Calculated properties

When interstitial H in amorphous InGaZnO4 of low density (5.53 g/cm³) (mean over sites) is calculated with DD-PBE0 (remark: a learned potential made the glass; not checked against measurements; some of its traps are shallow in r2SCAN, and may ionise in a larger cell), the transition level below conduction band (+1/-1) is -0.05 eV.